{"formula": "hydroxylated (001) face of anatase-phase TiO2 bearing 4.7 terminal OH groups per square nanometer", "case": "surface Ti atom (bonded to 5 O, and to F of the adsorbate; 1.6 Å below the adsorbate-free surface's top heavy atom; one of 2 alike) beside intact adsorbed ClF3, at a coverage of 0.78/nm²", "xc": "r²SCAN ΔSCF on r²SCAN+rVV10 geometries", "remark": "its lab check passed, but had no case like this; the real surface's full reconstruction is left out; partly dissociated, with a bond stretched by over 18%; its calibration, in a metal, may not carry over; less sure for a transition metal in a compound", "core-level Ti 2p3/2 binding energy (from the vacuum level of the adsorbate-free surface, calibrated to one measured line) [eV]": 463.62}
{"formula": "clean (001) face of TiSi2 in the C54 structure", "case": "surface Ti atom (bonded to H and 8 Si; 0.1 Å below the adsorbate-free surface's top heavy atom) beside intact adsorbed W(NtBu)2(NMe2)2, at a coverage of 0.64/nm²", "xc": "PBEsol ΔSCF on r²SCAN+rVV10 geometries", "remark": "its lab check passed, but had no case like this; the thin slab distorts; the surface is metastable, as it has a lower form; partly dissociated, with a bond stretched by over 18%; its calibration, in a metal, may not carry over; a bond of the surface opens", "core-level Ti 2p3/2 binding energy (from the Fermi level, calibrated to one measured line) [eV]": 453.58}